Calculated properties

Formula  Symmetry  Functional  Energy of mixing from InTe and AlTe in the Fm-3m structure [meV/atom]
tetragonal ordered Al0.5In0.5Te  P4/mmm  RPA@r2SCAN  40.54